DFT results

At the r2SCAN+rVV10 with HSE06 band edges level, a nickel interstitial in rhombohedral antimony telluride (remark: a lower state may be missing; a further charge may be stable; this method missed its lab check) shows an only stable charge of 0.00 e.
According to DD-RSH-CAM, S on Te's site in Bi3SbTe6 [R-3m] (an ordered alloy, on the 6c site with 3 Bi neighbours at a mean 3.07 Å) (remark: this method missed its lab check) has an only stable charge of 0.00 e.
According to HSE06, substitutional boron on the antimony site in BiSbTe3 [P2/m, No. 10] (ordered alloy) (remark: a further charge may be stable; this method missed its lab check) has an only stable charge of 0.00 e.
According to DD-RSH-CAM, substitutional tellurium on the sulfur site in galena (lead sulfide) [Fm-3m, No. 225] (remark: this method missed its lab check) has an only stable charge of 0.00 e.
At the HSE06 level, substitutional phosphorus on the antimony site in ordered Ga0.5Al0.5Sb [P-4m2, No. 115] (ordered alloy) shows an only stable charge of 0.00 e.
At the r2SCAN with HSE06 band edges level, substitutional hafnium on the zirconium site in zirconia (ZrO2) [Pca21, No. 29] (remark: a further charge may be stable) shows an only stable charge of 0.00 e.
At the HSE06 level, substitutional tellurium on the sulfur site in ordered GeSe0.75S0.25 [P-1, No. 2] (ordered alloy) shows an only stable charge of 0.00 e.
According to HSE06, substitutional lanthanum on the aluminum site in ordered In0.5Al0.5P [P-4m2, No. 115] has an only stable charge of 0.00 e.
At the DD-RSH-CAM level, substitutional erbium on the aluminum site in ordered In0.25Al0.75P [P-43m, No. 215] (ordered alloy) shows an only stable charge of 0.00 e.
At the HSE06 level, a potassium interstitial in cubic boron arsenide (remark: the carriers may be the host's own; a lower state may be missing; a further charge may be stable; this method missed its lab check) shows an only stable charge of 1 e.
According to r2SCAN with HSE06 band edges, substitutional indium on the aluminum site in ordered Ga0.875Al0.125As [F-43m, No. 216] (ordered alloy) has an only stable charge of 0.00 e.
According to HSE06, substitutional beryllium on the lead site in tetragonal lead titanate has an only stable charge of 0.00 e.
At the r2SCAN with HSE06 band edges level, substitutional selenium on the sulfur site in cubic cadmium sulfide [F-43m, No. 216] shows an only stable charge of 0.00 e.
At the HSE06 level, substitutional tellurium on the selenium site in rhombohedral bismuth selenide [R-3m, No. 166] (Wyckoff 6c, CN = 3 (Bi), d_avg = 2.85 Å) (remark: this method missed its lab check) shows an only stable charge of 0.00 e.
According to HSE06, a potassium interstitial in ordered ZnSe0.25S0.75 [P-43m, No. 215] (ordered alloy) (remark: a lower state may be missing; the carriers may be the host's own; a further charge may be stable; this method missed its lab check) has an only stable charge of 1 e.